First-principles data

Task: estimate the DFT (r2SCAN) result for a Zn atom (neighbours O at 1.96, 1.96 and 1.99 Å; nearest metal Zn at 2.95 Å; 1.91 Å from the defect) with the most spin in its sphere at an O vacancy (charge +1; the missing O was bonded to 2 Ga and 1 Zn; nearest metals Zn at 1.9 Å, Ga at 2.1 Å, Ga at 2.3 Å, Ga at 3.2 Å and Zn at 3.2 Å) in amorphous Ga-Zn-O with Ga:Zn = 1:1 (remark: not checked against measurements; a learned potential made the glass; it may ionize in a larger cell; the isotropic part lacks core polarization; this form is never the stable one in HSE06).
Answer: isotropic ⁶⁷Zn hyperfine coupling 437 MHz, principal ⁶⁷Zn hyperfine value (smallest in size) 428 MHz, principal ⁶⁷Zn hyperfine value (middle in size) 428 MHz and principal ⁶⁷Zn hyperfine value (largest in size) 455 MHz

Task: estimate the DD-PBE0 result for N on O's site in amorphous InGaZnO4 (cooled at 3 K/ps) (at an O site originally bonded to Ga at 1.85 Å, Zn at 1.96 Å, In at 2.16 Å, In at 2.38 Å) (remark: a learned potential made the glass; not checked against measurements, and a related check on crystals missed; a single hole may be bound too weakly; one site in one model).
Answer: effective correlation energy U -0.94 eV

Task: estimate the r²SCAN+rVV10 with HSE06 band edges result for Cl at the Se position in monoclinic As₂Se₃ (arsenic selenide) (C2/m, No. 12) (4i lattice site bonded to 3 As, mean bond length 2.62 Å, best-case growth environment, elemental-referenced chemical potentials of -1.2 eV (Cl) and -0.2 eV (Se)) (remark: not checked against measurements).
Answer: formation energy with Fermi level at valence band top (charge +1) -0.15 eV, formation energy with Fermi level at valence band top (charge 0) 0.85 eV, formation energy with Fermi level at valence band top (charge -1) 1.35 eV and formation energy with Fermi level in mid gap 0.38 eV

Q: What does BEEF-vdW on rescaled rev-vdW-DF2 geometries give for Br_Si in TaSi₂(101̄2) (Si-terminated, top-plane site) (off-site relaxation of Br) (remark: the same calculation in rev-vdW-DF2 missed its lab check on pure metals)?
A: The substitution energy (Br taken from gaseous HBr minus ½ H2, Si returned to solid Si) is -0.86 eV and the segregation energy (from the like site 4.2 Å deep, negative if this site is favored) is -4.63 eV.

Task: estimate the LC-ωPBE-D3(BJ)/SMD//B3LYP-D4 result for Si–O bond cleavage in Si(OH)₂F-OSi(OH)₃ (SiO₂ cluster model) by acetic acid in aqueous solution (with 3 extra explicit water molecules and 1 M etchant, via an associative route) (remark: this method missed its lab check).
Answer: Gibbs energy of the reactant complex relative to the separated reactants (25 °C) 8.0 kJ/mol, Gibbs energy of the first transition state relative to the separated reactants (Si-O forms, 25 °C) 40.0 kJ/mol, Gibbs energy of the first intermediate relative to the separated reactants (adduct, 25 °C) 35.0 kJ/mol, Gibbs energy of the second transition state relative to the separated reactants (H transfer, 25 °C) 68.6 kJ/mol, Gibbs energy of the second intermediate relative to the separated reactants (adduct, 25 °C) 68.8 kJ/mol and Gibbs energy of the third transition state relative to the separated reactants (Si-O breaks, 25 °C) 76.9 kJ/mol

Q: What does binary-encounter-Bethe (BEB) theory on Hartree-Fock orbitals with an ωB97M-V threshold give for gaseous BF(NH2)2 (name: diaminofluoroborane) (remark: not checked against measurements)?
A: The peak total electron-impact ionization cross section is 7.35 Å² and the electron energy at the peak of the ionization cross section is 90 eV.

Task: estimate the r²SCAN molecular dynamics result for one impact of a neutral 8 eV He atom on bare W(100) (incident along the normal, on a line that passes 1.18 Å from W at the top and 1.37 Å from W 1.5 Å below the top, slab at 0 K) (remark: not checked against measurements; one trajectory, not a mean).
Answer: number of the slab's bonds left broken 0.00

Task: estimate the LDA on r²SCAN+rVV10 geometries result for a vacuum-separated ZrO₂ (011) slab containing 8 cation planes and constructed from the non-centrosymmetric orthorhombic structure (space group Pca2_1) (polar c axis, 1×2 supercell, 1 OH⁻ adsorbed on the positive surface and as many H⁺ on the negative surface per 76 Å² cell) (remark: not checked against measurements; includes the effect of the field from its faces' net charge; rough, as the bare film leaves this phase).
Answer: energy change from the bare film (per pair of charges put on the faces, taking up H2O, negative if favorable) 0.309 eV

Task: estimate the HSE06 (partly with r²SCAN force constants) + T-matrix and Boltzmann transport result for the Mo interstitial in diamond cubic silicon (neutral charge state) (remark: the same calculation in r2SCAN missed its lab check; from a small supercell, whose images affect the defect strongly).
Answer: lattice thermal conductivity at 300 K (1e17 defects/cm³) 173 W/(m K), lattice thermal conductivity at 300 K (1e18 defects/cm³) 169 W/(m K), lattice thermal conductivity at 300 K (1e19 defects/cm³) 140 W/(m K) and lattice thermal conductivity at 300 K (1e20 defects/cm³) 71.7 W/(m K)

Q: What does PBE0-D3(BJ) on r²SCAN+rVV10 geometries give for the reaction Si-C + H2O → Si-OH + H-C of one molecule with one Si-C bond in hydrogenated amorphous silicon carbonitride (SiCN:H) with 21% H (modelled as Si46N32C26H28) (at one 1.92 Å bond picked for a low transition state, with the attacked Si bonded to 2 N and 2 C, and the leaving C to 1 H and 3 Si at angles of 84°, 111° and 113° to the bond) (remark: barely checked against measurements; the glass is a bond-switching model; other bonds change too; this glass's gap and easiest reactions may be those of defects; probably about 0.2 eV too low, to judge by coupled cluster on molecules; the highest of 2 saddles; a higher saddle may lie on the way; counted from a lower form of the glass)?
A: The transition-state energy (relative to the free gas and the empty glass) is 0.43 eV.

Q: What does hybrid DFT (HSE06) give for interstitial H next to interstitial O in alpha-quartz SiO2 (P3221) (net spin 1 μB at charge 0 and 0 μB at charge -1, in a metastable form at charge 0) (remark: one vibration describes it poorly; such values missed their lab check)?
A: The Huang Rhys factor (charge 0, from the geometry of charge -1) is 37, the effective phonon energy (charge 0, along the 0/-1 configuration coordinate) is 37 meV, the Huang Rhys factor (charge -1, from the geometry of charge 0) is 55, the effective phonon energy (charge -1, along the 0/-1 configuration coordinate) is 40 meV and the emission width at 0 K (electron capture at charge 0) is 0.52 eV.

Q: What does r²SCAN+rVV10 give for wurtzite-type AlN with scandium substituted on 33.3% of the cation sites ((0001) growth plane, -3% biaxial strain, disorder represented by a single quasi-random Al₃₂Sc₁₆N₄₈ supercell)?
A: The mean Bader charge of Al is 2.50 e, the mean Bader charge of Sc is 1.86 e and the mean Bader charge of N is -2.29 e.

Task: estimate the ωB97M-V/SMD//B3LYP-D4 result for the aqueous oxidation of the Si-H bond of SiH(SiH3)2-H (a cluster model of silicon) by H2O2 with H3O⁺ (3 further explicit waters, etchant at 1 mol/L, its parts already together, one-step oxidation) (remark: this method missed its lab check; probably too high, as this functional overestimates saddles with a long O-O bond).
Answer: gas-phase electronic part of the Gibbs energy barrier at 25 °C 43.1 kJ/mol, continuum solvation part of the Gibbs energy barrier at 25 °C 60.0 kJ/mol, zero-point part of the Gibbs energy barrier at 25 °C -5.9 kJ/mol, thermal enthalpy part of the Gibbs energy barrier at 25 °C 2.2 kJ/mol and entropic (-TΔS) part of the Gibbs energy barrier at 25 °C 45.1 kJ/mol

Q: What does PBEsol ΔSCF on r²SCAN+rVV10 geometries give for a surface Si atom (bonded to 3 Co and Si, and to C of the adsorbate; level with the adsorbate-free surface's top heavy atom; one of 2 alike) beside intact adsorbed C2H2 on clean Si-Co-Si trilayer-terminated CoSi₂(111) (adsorbed at a surface density of 0.91 × 10¹⁴ per cm²) (remark: its lab check passed, but had no case like this)?
A: The core-level Si 2p3/2 binding energy (from the Fermi level, calibrated to one measured line) is 99.21 eV and the core-level Si 2p3/2 binding-energy shift (relative to the substrate's own line) is -0.36 eV.

Task: estimate the HSE06 on r²SCAN geometries result for an O atom (neighbours Ga at 1.79 Å (which has 4 O), Zn at 1.97 Å (4 O), Zn at 1.97 Å (5 O); 2.46 Å from the defect) at interstitial H (charge 0; as H on metal; nearest metals Ga at 1.8 Å, Ga at 2.5 Å, Zn at 2.7 Å, Zn at 3.1 Å and Zn at 3.3 Å) in amorphous In-Ga-Zn-O (In:Ga:Zn = 1:3:6) (remark: a learned potential made the glass; this form is never the stable one in HSE06).
Answer: isotropic ¹⁷O hyperfine coupling -8.2 MHz, principal ¹⁷O hyperfine value (smallest in size) 2.5 MHz, principal ¹⁷O hyperfine value (middle in size) 2.9 MHz and principal ¹⁷O hyperfine value (largest in size) -29.9 MHz

Q: What does DFT (r2SCAN) give for interstitial N next to interstitial N in 4H-SiC (P63mc) (4H polytype, charge -2, Cs symmetry, local vibrational mode: the 4th highest of 6 found about its light atoms, mostly of atoms other than the defect's N and N) (remark: further local modes may be missing)?
A: The isotope shift of the harmonic wavenumber (¹⁵N in place of ¹⁴N at both of the defect's N) is -2.2 cm-1 and the isotope shift of the harmonic wavenumber (¹³C in place of ¹²C at a C 1.44 Å from the defect's N) is -25.0 cm-1.